Simulation summary

crystal & system & functional & shortest Ru–Ru bond [angstrom] & longest Ru–Ru bond length [angstrom] & r(Ru_surf–Hf_ads) [angstrom] \\
\hline
bare Ru(0001) & surface Ru atom (bonded to 9 Ru, and to Hf of the adsorbate; 0.1 Å below the adsorbate-free surface's top heavy atom) beside intact adsorbed Hf(OEt)4, coverage 0.63 per nm² & r²SCAN+rVV10 & 2.54 & 2.88 & 2.61 \\